Task: estimate the LDA result for In₃GaAl₂P₆ (space group P3m1) (+2.25% shear, axes [112̄0] and [0001]).
Answer: electron effective mass 0.13 electron masses

Q: What does r2SCAN give for BaFe₂ZrO₆ (space group R3)?
A: The magnetic moment is 0.00 μB per atom.

Q: What does SevenNet-l3i5 (machine-learned potential) give for VAl₂Ge (space group P4/mmm) (remark: without LO-TO splitting)?
A: The highest zone-center phonon is 305 cm⁻¹.

Task: estimate the MACE-MPA-0 (machine-learned potential) result for LiSr₂Ge₃ (space group Pnnm) (uniaxial ε_[010] = -3%, ε⊥ = 0).
Answer: energy relative to the unstrained cell 5.665 meV/atom and uniaxial stress, positive in tension -2.481 GPa